Simulation summary

transition-state theory on rev-vdW-DF2//r2SCAN+rVV10 run on clean (110) surface of molybdenum, reaction Mo(NMe2)4 → C8H23MoN4* + H* (by C-H scission; Mo(NMe2)4 = tetrakis(dimethylamido)molybdenum) at a full inhibitor layer of acetylacetone (enol) (bound by Hacac → C5H7O2* + ½ H2; 3.3 per nm²), less one molecule per cell,, 1.54 nm² periodic slab, gas held at 10 Pa (remark: not checked against measurements; an unconfirmed saddle; with estimated vibrations) finished: kB T² d ln k/dT for the reaction from the adsorbed state at 250 °C = 0.85 eV, log10 k_fwd (k_fwd in s⁻¹, adsorbed reactant) at 250 °C = 1.2, log10 of the backward rate constant (s⁻¹) at 250 °C = 2.8, log10 of the reaction probability at 250 °C = -10.5